Calculated properties

CoN2 [P-3m1], lattice fixed to that of CoO2 / rev-vdW-DF2 (remark: without LO-TO splitting) / ω_max(Γ): 452 cm⁻¹